| crystal | symmetry | system | functional | volume [A^3/atom] |
|---|---|---|---|---|
| C8H5IN2O6 | P-1 | - | r²SCAN+D3(BJ) | 11.7 |
| MgZrTe2 | P63/mmc | at 2 GPa | MS2 | 24.1 |